DFT results

| Formula | Symmetry | Case | Method | Remark | Result |
|---|---|---|---|---|---|
| Cs2MnF2Br4 | I4/mmm | - | PBEsol+DMFT | - | largest local d moment surviving at long times in the paramagnet 3.234 Bohr magnetons; largest unscreened (instantaneous) d-shell local moment 3.421 Bohr magnetons |
| Cs3RhF6 | Fm-3m | - | PBEsol+DMFT | - | largest local d moment surviving at long times in the paramagnet 0.000 Bohr magnetons; largest unscreened (instantaneous) d-shell local moment 0.796 Bohr magnetons |
| Mg2Mn2S3Se | Cm | [001] axis strained uniaxially by +3% | PBEsol+DMFT | - | largest local d moment surviving at long times in the paramagnet 4.806 Bohr magnetons; largest unscreened (instantaneous) d-shell local moment 4.826 Bohr magnetons |
| NiTa2F12 | P-1 | - | PBEsol+DMFT | - | largest local d moment surviving at long times in the paramagnet 1.927 Bohr magnetons; largest unscreened (instantaneous) d-shell local moment 1.946 Bohr magnetons |
| NbCo2Ir | Fm-3m | at the lattice parameters of NbCo2Al | PBEsol+DMFT | - | largest local d moment surviving at long times in the paramagnet 0.872 Bohr magnetons; largest unscreened (instantaneous) d-shell local moment 1.739 Bohr magnetons; quasiparticle mass renormalization 2.252 |
| FeP | I4/mmm | - | PBEsol+DMFT | - | largest local d moment surviving at long times in the paramagnet 1.058 Bohr magnetons; largest unscreened (instantaneous) d-shell local moment 1.974 Bohr magnetons; quasiparticle mass renormalization 2.284 |
| CsRbNbCl4Br2 | I-4m2 | +3% [001] uniaxial strain, lateral dimensions fixed | PBEsol+DMFT | - | largest local d moment surviving at long times in the paramagnet 0.925 Bohr magnetons; largest unscreened (instantaneous) d-shell local moment 1.610 Bohr magnetons |
| MnNi2Mg3 | P4/mmm | - | PBEsol+DMFT | not the ground state | largest local d moment surviving at long times in the paramagnet 3.655 Bohr magnetons; largest unscreened (instantaneous) d-shell local moment 3.738 Bohr magnetons |
| Ta2MnFeIr2Al2 | P-4m2 | - | PBEsol+DMFT | - | largest local d moment surviving at long times in the paramagnet 1.035 Bohr magnetons; largest unscreened (instantaneous) d-shell local moment 1.869 Bohr magnetons; quasiparticle mass renormalization 2.639 |
| NbCo3Al2 | P4/mmm | - | PBEsol+DMFT | - | largest local d moment surviving at long times in the paramagnet 0.138 Bohr magnetons; largest unscreened (instantaneous) d-shell local moment 1.725 Bohr magnetons; quasiparticle mass renormalization 1.337 |
| MgV3N | Pm-3m | at the lattice parameters of MgTi3N | PBEsol+DMFT | - | largest local d moment surviving at long times in the paramagnet 1.111 Bohr magnetons; largest unscreened (instantaneous) d-shell local moment 2.266 Bohr magnetons; quasiparticle mass renormalization 2.225 |
| Mn2Ga2Si | P-3m1 | -2% (0001) biaxial strain | PBEsol+DMFT | - | largest local d moment surviving at long times in the paramagnet 1.308 Bohr magnetons; largest unscreened (instantaneous) d-shell local moment 2.261 Bohr magnetons; quasiparticle mass renormalization 2.811 |
| tetragonal perovskite strontium molybdate(IV) | - | - | PBEsol+DMFT | - | largest local d moment surviving at long times in the paramagnet 0.452 Bohr magnetons; largest unscreened (instantaneous) d-shell local moment 1.751 Bohr magnetons; quasiparticle mass renormalization 1.461 |
| Mn2IrCo2PdGa2 | P-4m2 | - | PBEsol+DMFT | - | largest local d moment surviving at long times in the paramagnet 3.675 Bohr magnetons; largest unscreened (instantaneous) d-shell local moment 3.816 Bohr magnetons |
| TiCo7 | Fm-3m | -1.5% (001) biaxial strain | PBEsol+DMFT | - | largest local d moment surviving at long times in the paramagnet 0.496 Bohr magnetons; largest unscreened (instantaneous) d-shell local moment 1.616 Bohr magnetons; quasiparticle mass renormalization 1.758 |
| VBAsO | P4/nmm | - | PBEsol+DMFT | - | largest local d moment surviving at long times in the paramagnet 2.571 Bohr magnetons; largest unscreened (instantaneous) d-shell local moment 2.747 Bohr magnetons |
| Ti5Co3 | P4/mmm | under 9 GPa pressure | PBEsol+DMFT | - | largest local d moment surviving at long times in the paramagnet 0.302 Bohr magnetons; largest unscreened (instantaneous) d-shell local moment 1.649 Bohr magnetons; quasiparticle mass renormalization 1.398 |
| Fe3C | P6322 | - | PBEsol+DMFT | - | largest local d moment surviving at long times in the paramagnet 1.092 Bohr magnetons; largest unscreened (instantaneous) d-shell local moment 2.046 Bohr magnetons; quasiparticle mass renormalization 2.550 |
| Au2RuBr6 | R-3 | - | PBEsol+DMFT | - | largest local d moment surviving at long times in the paramagnet 0.164 Bohr magnetons; largest unscreened (instantaneous) d-shell local moment 1.263 Bohr magnetons; quasiparticle mass renormalization 1.036 |
| Hf2Ir2Co2ZnIn | P-4m2 | - | PBEsol+DMFT | - | largest local d moment surviving at long times in the paramagnet 0.525 Bohr magnetons; largest unscreened (instantaneous) d-shell local moment 1.484 Bohr magnetons; quasiparticle mass renormalization 1.821 |
| MnCo4Ga3 | Pmmm | - | PBEsol+DMFT | - | largest local d moment surviving at long times in the paramagnet 3.445 Bohr magnetons; largest unscreened (instantaneous) d-shell local moment 3.624 Bohr magnetons |
| CuAl2-type iron distannide | - | under +4.5% shear between [100] and [001] | PBEsol+DMFT | - | largest local d moment surviving at long times in the paramagnet 1.194 Bohr magnetons; largest unscreened (instantaneous) d-shell local moment 2.007 Bohr magnetons; quasiparticle mass renormalization 3.224 |
| Rb2NaCoH6 | P-3m1 | - | PBEsol+DMFT | - | largest local d moment surviving at long times in the paramagnet 0.000 Bohr magnetons; largest unscreened (instantaneous) d-shell local moment 1.179 Bohr magnetons |
| RuI3 (ruthenium(III) iodide) | P63/mcm | - | PBEsol+DMFT | - | largest local d moment surviving at long times in the paramagnet 0.366 Bohr magnetons; largest unscreened (instantaneous) d-shell local moment 1.458 Bohr magnetons; quasiparticle mass renormalization 1.295 |